Simulation summary

According to r2SCAN+rVV10, layered hexagonal (held flat) Al0.75Sc0.25N with Zr on 6.25% of the cation sites and compensating vacancies on 2.08% of the cation sites (clamped to the wurtzite phase's (0001) plane at -2% biaxial strain, one quasi-random Al32Sc12Zr3N48 cell) has a CN_eff(Al) of 3.3, a mean bond distance of Al to its bonded neighbours of 1.815 Å, a CN_eff(Sc) of 4.1, a mean bond distance of Sc to its bonded neighbours of 2.021 Å, a CN_eff(Zr) of 4.3 and a mean bond distance of Zr to its bonded neighbours of 2.029 Å.
According to r2SCAN+rVV10, rock salt AlN with C on 2.08% of the anion sites and O on 2.08% of the anion sites (stress-free, Al48CN46O cell) has a CN_eff(Al) of 6.0, a mean bond distance of Al to its bonded neighbours of 2.019 Å, a CN_eff(N) of 6.0, a mean bond distance of N to its bonded neighbours of 2.018 Å, a CN_eff(C) of 6.0 and a mean bond distance of C to its bonded neighbours of 1.993 Å.
At the r2SCAN+rVV10 level, aluminum and molybdenum co-doped tetragonal-phase HfO2 (P42/nmc), at 12.5% and 6.25% of cation sites, respectively (stress-free, one quasi-random Hf26Al4Mo2O64 cell) (remark: the tetragonal cell is distorted, and is tetragonal only on average) shows a CN_eff(Al) of 4.5, a mean bond distance of Al to its bonded neighbours of 1.847 Å, a CN_eff(Hf) of 6.4, a mean bond distance of Hf to its bonded neighbours of 2.121 Å, a CN_eff(Mo) of 4.9 and a mean bond distance of Mo to its bonded neighbours of 1.873 Å.
At the r2SCAN+rVV10 level, (Si, C)-codoped zb-Al0.67Sc0.33N (Si on 2.08% of cation sites, C on 2.08% of anion sites) (stress-free, one quasi-random Al31Sc16SiCN47 cell) shows a CN_eff(Al) of 4.0, a mean bond distance of Al to its bonded neighbours of 1.913 Å, a CN_eff(Sc) of 4.0, a mean bond distance of Sc to its bonded neighbours of 2.073 Å, a CN_eff(Si) of 4.0 and a mean bond distance of Si to its bonded neighbours of 1.811 Å.
At the r2SCAN+rVV10 level, tetragonal (P42/nmc) Hf0.5Zr0.5O2 with Al on 6.25% of the cation sites and P on 6.25% of the cation sites (stress-free, one quasi-random Hf14Zr14Al2P2O64 cell) (remark: the tetragonal cell is distorted, and is tetragonal only on average) shows a CN_eff(Al) of 4.9, a mean bond distance of Al to its bonded neighbours of 1.871 Å, a CN_eff(Hf) of 6.3, a mean bond distance of Hf to its bonded neighbours of 2.116 Å, a CN_eff(Zr) of 6.6 and a mean bond distance of Zr to its bonded neighbours of 2.143 Å.